First-principles data

At the PBEsol on HSE06 geometries level, Be on Al's site next to Ti on Al's site in wurtzite AlN (space group P63mc) (charge -1, spin 1/2, about Cs symmetry, nucleus: N with 1 Be at 1.83 Å, 2 Al at 1.85 Å and 1 Ti at 1.91 Å, 1.91 Å from the atom with the most spin) shows a ¹⁴N Fermi contact hyperfine constant of -2.70 MHz, a ¹⁴N anisotropic hyperfine constant b (A∥ = a + 2b) of 0.27 MHz, an e²Qq/h (¹⁴N) of -1.04 MHz and a Voronoi atomic spin population ρ of -0.011 electrons.